DFT results

- the Σ21 (111) twist grain boundary in fcc Ir: r²SCAN shortest Ir-Ir contact 2.55 Å